Calculated properties

| crystal | symmetry | system | functional | result |
|---|---|---|---|---|
| PrRu2P2 | No. 139 | Y substituting for Pr (YPr), substitution level 1/5 | hybrid DFT (HSE06) | DOS within ~0.4 eV of EF 0.277 states/eV per atom; near-EF spin polarization 2.87 %; M_tot per cell 8.243 μB; largest single-site spin moment (m_max) 2.005 μB |
| Hf3NbN4 | No. 166 | - | DFT (r2SCAN) | unit-cell parameter a 3.186 Å; cell parameter along the c axis 31.10 Å; density 12.47 g/cm3; average distance from each atom to its closest neighbor 2.236 Å; separation of the closest pair of atoms 2.210 Å |